{"formula": "W(110)-(2×1)-O (θ = 1/2, 3-fold hollow sites)", "case": "surface W atom (bonded to O and 10 W, and to Cl of the adsorbate; 1.2 Å below the adsorbate-free surface's top heavy atom; one of 2 alike) beside reacted SiMe3Cl (split into C3H9Si (on O) and Cl (on W)), adsorbed at an areal density of 0.88/nm²", "xc": "r²SCAN ΔSCF on r²SCAN+rVV10 geometries", "remark": "its lab check passed, but had no case like this; other products may be lower", "W 4f7/2 core-level binding energy relative to EF (calibrated against one experimental peak) [eV]": 31.56, "ΔBE(W 4f7/2) vs. the substrate peak [eV]": 0.17, "W 4f7/2 XPS shift due to initial-state effects, measured from the substrate's own peak [eV]": 0.34, "W 4f7/2 core-level shift from the substrate line (final-state part only) [eV]": -0.17}